Computed values

Sc4MgAgGa2 (space group R-3m) was studied in r2SCAN, where its plasma frequency ωp equals 2.58 eV, its root mean square (RMS) electron velocity on the Fermi surface equals 2.53 ×10⁵ m/s, its ρ0λ product equals 20.1 ×10⁻¹⁶ Ω m², its minimum plasma energy ħω_p equals 2.57 eV, its largest intraband plasma frequency equals 2.62 eV and its ρλ along the most favorable axis equals 19.6 ×10⁻¹⁶ Ω m².

Within HSE06, TiPSe (space group Immm) is found to have a calculated energy gap of 0.0 eV.